hexagonal Ga-Pb compound GaPb3 (P63/mmc), biaxially strained by +3% in the (0001) plane; PBE (remark: doubtful); energy relative to the unstrained cell: 10.25 meV/atom
orthorhombic tantalum sulfide TaS (Pnma); MS2 (remark: doubtful: it includes the strain energy of another functional's geometry); formation energy: -0.72 eV/atom
rhombohedral In4NP3 (R3m), uniaxially strained by -1% along [1-100]; GFN1-xTB (tight binding); energy relative to the unstrained cell: 0.604 meV/atom; uniaxial stress, positive in tension: -0.694 GPa
orthorhombic barium titanium oxide BaTiO3 (Amm2), biaxially strained by +2% in the (001) plane; GW (G₀W₀@PBE); calculated band gap: 3.65 eV; vs measured: unstrained BaTiO3 (P4mm): band gap 3.4 eV
Hf3SnO8 (P-43m); PBEsol; volume: 10.9 Å³/atom
In4Se3S (P-3m1), P-3m1 order with 0% unlike pairs; PBEsol+D3(BJ) (remark: doubtful: it includes the strain energy of another functional's geometry); energy relative to the P3m1 order: -0.668 meV/atom
Nb4VC5 (R-3m), +1% biaxial strain in the (11-20) plane; PBEsol; density of states within about 0.2 eV of the Fermi level: 0.428 states/eV per atom; energy relative to the unstrained cell: 4.116 meV/atom; mean in-plane stress, positive in tension: 6.163 GPa
trigonal indium aluminum arsenide InAl2As3 (P3m1); PBEsol; shear modulus (Hill average): 34.37 GPa; Young's modulus (Hill average): 87.87 GPa; elastic constant C11: 118.2 GPa; elastic constant C12: 42.97 GPa; elastic constant C13: 36.06 GPa
Ca2Mg4PBi3 (Cm); PBE; mean electron effective mass: 0.07 m_e
cubic copper nickel iron sulfide CuNi4FeS8 (F-43m); LDA (remark: doubtful: it includes the strain energy of another functional's geometry); formation energy: -0.65 eV/atom
cubic CsGeBr3 (Pm-3m), same cell size and shape as CsSnBr3; rSCAN; calculated band gap: 1.34 eV
monoclinic silver copper sulfide AgCuS2 (P21/c), biaxially strained by +0.75% in the (001) plane; PET-OMat-S (machine-learned potential) (remark: doubtful: it relaxed to a cell whose proportions differ from the given one's by over 8%); volume: 18.9 Å³/atom